DFT results

With r²SCAN+rVV10, we obtain for the reaction [C6H13S]* + Mo(CO)6 → [C6H13S]Mo(CO)5* + CO at a full inhibitor layer of hexanethiol (bound by HexSH → C6H13S* + ½ H2; 5.6 per nm²) on bare TiN(100) surface (in-plane cell area 1.78 nm²) (remark: not checked against measurements; from a constrained structure, not a true saddle; its electronic state is in doubt) an energy barrier with respect to the adsorbed state of 5.87 eV.

With r²SCAN+rVV10, we obtain for the reaction C6H15Si* + H2 → C6H16Si + H* at a full inhibitor layer of butyl(dimethylamino)dimethylsilane (bound by SiMe2(nBu)(NMe2) + H* → SiC6H15* + C2H7N; 2.1 per nm²) on amorphous SiO2 with 4.1 OH per nm² (1.45 nm² cell) (remark: this method missed its lab check on layers' densities and losses; one patch of a glass that a learned potential made; the slab has a lower form) an energy barrier with respect to the adsorbed state of 2.53 eV, a transition-state energy relative to the separated reactants of 2.49 eV, a ΔE$_r$ for forming the adsorbed products from the non-interacting reactants of 1.21 eV, a ΔE$_r$ for non-interacting reactants going to non-interacting products of 1.74 eV and a gaseous product desorption energy of 0.53 eV.

With HSE06-D3(BJ)//r²SCAN+rVV10, we obtain for the reaction C8H11O3Si* + H* → C8H12O3Si at a full inhibitor layer of trimethoxy(phenyl)silane (bound by SiPh(OMe)3 + H* → SiC8H11O2* + CH4O; 2.5 per nm²) on amorphous HfO2 with 6.7 OH per nm² (1.19 nm² cell) (remark: r2SCAN+rVV10 missed its lab check on layers' densities and losses; an unconfirmed saddle; one patch of a glass that a learned potential made) an activation barrier of 1.13 eV.

Calculations on the reaction Si-H* + Hf(NEtMe)4 → Si-Hf(NEtMe)3* + HNEtMe (Hf(NEtMe)4 = tetrakis(ethylmethylamido)hafnium) on H/4H-SiC(0001) (one H on every first-layer Si) (in-plane cell area 1.56 nm²) with HSE06-D3(BJ)//r²SCAN+rVV10 (remark: r2SCAN+rVV10 missed its lab check on barriers; a lower path may exist; on the hexagonally stacked one of this polytype's two terraces; the saddle may be that of another motion) yield an energy barrier with respect to the adsorbed state of 1.51 eV and a transition-state energy relative to the separated reactants of 0.65 eV.

Calculations on the reaction Mo(PhEt)* + H2 → MoH(PhEt)* + H* (with that H on an atom that held the fragment) on amorphous WO3 with 4.1 OH per nm² (a model of tungsten's native oxide), carrying the product of Mo(PhEt)2 → Mo(PhEt)* + PhEt (1.46 nm² cell) with optB88-vdW//r²SCAN+rVV10 (remark: not checked against measurements; a higher saddle may lie on the way; a lower path may exist; a spin crossing wasn't calculated; one patch of a glass that a learned potential made; the precursor's own reaction is doubtful) yield an energy barrier with respect to the adsorbed state of 0.97 eV and a transition-state energy relative to the separated reactants of 0.82 eV.

Calculations on the reaction C2H5S* + H2O → EtSH + OH* at a full inhibitor layer of ethanethiol (bound by EtSH → C2H5S* + ½ H2; 6.1 per nm²) on pristine W(110) (in-plane cell area 1.48 nm²) with r²SCAN+rVV10 (remark: this method missed its lab check on layers' densities and losses) yield an energy barrier with respect to the adsorbed state of 0.40 eV, a transition-state energy relative to the separated reactants of 0.28 eV, a ΔE$_r$ for forming the adsorbed products from the non-interacting reactants of 0.07 eV, a ΔE$_r$ for non-interacting reactants going to non-interacting products of 1.47 eV and a gaseous product desorption energy of 1.40 eV.

Calculations on the reaction RuO4 → RuO4* (between the inhibitors) at a full inhibitor layer of butanoic acid (bound by nPrCOOH → C4H7O2* + ½ H2; 6.3 per nm²), less one molecule per cell, on pristine Ru(0001) (in-plane cell area 1.57 nm²) with r²SCAN+rVV10 (remark: not checked against measurements; the adsorbed precursor is ionized, so this holds only at about one per cell; the inhibitors move aside, over an unknown barrier; the top may be a constrained point on the way into the layer) yield an energy barrier with respect to the adsorbed state of 0.54 eV.

Calculations on the reaction Si-H* + NiCp2 → Si-Ni(C5H5)* + CpH (NiCp2 = bis(cyclopentadienyl)nickel) on Si(100)-2×1:H, with a single H on every dimer atom (in-plane cell area 1.18 nm²) with rev-vdW-DF2//r²SCAN+rVV10 (remark: r2SCAN+rVV10 missed its lab check on barriers; a spin crossing wasn't calculated; its electronic state is in doubt) yield an energy barrier with respect to the adsorbed state of 0.71 eV and a transition-state energy relative to the separated reactants of 0.23 eV.

Calculations on the reaction MoOCl3* + H2 → MoHCl3(OH)* on disordered RuO2 layer on Ru(0001), with 3.8 OH per nm² (a model of ruthenium's native oxide), carrying the product of O-H* + MoOCl4 → O-MoOCl3* + HCl (1.57 nm² cell) with rev-vdW-DF2//r²SCAN+rVV10 (remark: not checked against measurements; its electronic state is in doubt; one patch of a glass that a learned potential made) yield an energy barrier with respect to the adsorbed state of 1.25 eV, a transition-state energy relative to the separated reactants of 1.16 eV and a ΔE$_r$ for forming the adsorbed products from the non-interacting reactants of 0.37 eV.

With optB88-vdW//r²SCAN+rVV10, we obtain for the reaction MoO2Br2 → MoOBr2* + O* on bare cubic TaN(100), distorted (1.54 nm² cell) (remark: r2SCAN+rVV10 missed its lab check on barriers; a higher saddle may lie on the way; its electronic state is in doubt; other bonds change too; the ideal slab's distortion is peculiar to this cell; the saddle may be that of another motion) an energy barrier with respect to the adsorbed state of 1.08 eV and a transition-state energy relative to the separated reactants of -4.89 eV.

Calculations on the reaction Cl* + SiH3Cl → H* + SiH2Cl2 on Si0.5Ge0.5(100)-(2×1), with one Cl on each dimer atom (1.22 nm² cell) with rev-vdW-DF2//r²SCAN+rVV10 (remark: r2SCAN+rVV10 missed its lab check on barriers; one random arrangement of the alloy) yield an energy barrier with respect to the adsorbed state of 1.33 eV and a transition-state energy relative to the separated reactants of 1.15 eV.

With r²SCAN+rVV10, we obtain for the reaction C6H9* + H2O → BuCCH + OH* at a full inhibitor layer of 1-hexyne (bound by BuCCH → C6H9* + ½ H2; 6.1 per nm²) on pristine Cu(111) (in-plane cell area 1.48 nm²) (remark: this method missed its lab check on layers' densities and losses; includes a rearrangement of the surface) an energy barrier with respect to the adsorbed state of 0.72 eV.

With HSE06-D3(BJ)//r²SCAN+rVV10, we obtain for the reaction Ru(C5H5)* + H2 → RuH(C5H5)* + H* (with that H on an atom that held the fragment) on amorphous TiO$_2$ with 4.1 OH/nm² after ruthenocene reacts as O-H* + RuCp2 → O-Ru(C$_5$H$_5$)* + CpH (in-plane cell area 1.46 nm²) (remark: not checked against measurements; a lower path may exist; includes a rearrangement of the surface; one patch of a glass that a learned potential made) an energy barrier with respect to the adsorbed state of 1.18 eV.

With optB88-vdW//r²SCAN+rVV10, we obtain for the reaction MoO2(acac)* + H2 → MoHO(OH)(acac)* on amorphous Si3N4 with 4.3 NH2 and 4.3 NH per nm², carrying the product of N-H* + MoO2(acac)2 → N-MoO2(acac)* + Hacac (in-plane cell area 2.33 nm²) (remark: not checked against measurements; its edge-sharing tetrahedra may be unusually reactive; one patch of a glass that a learned potential made; the precursor's own reaction is doubtful; the reference surface relaxed to a lower form; the slab has a lower form) an energy barrier with respect to the adsorbed state of 1.53 eV, a transition-state energy relative to the separated reactants of 1.45 eV and a ΔE$_r$ for forming the adsorbed products from the non-interacting reactants of 0.54 eV.

Calculations on the reaction C11H19O2* + H2 → Hthd + H* at a full inhibitor layer of 2,2,6,6-tetramethyl-3,5-heptanedione (enol) (bound by Hthd + OH* → C11H19O2* + H2O; 1.8 per nm²) on amorphous Al$_2$O$_3$ with 7.2 OH/nm² (in-plane cell area 1.11 nm²) with rev-vdW-DF2//r²SCAN+rVV10 (remark: r2SCAN+rVV10 missed its lab check on layers' densities and losses; a higher saddle may lie on the way; crowded by its periodic images; one patch of a glass that a learned potential made; the slab has a lower form) yield an energy barrier with respect to the adsorbed state of 1.93 eV and a transition-state energy relative to the separated reactants of 1.83 eV.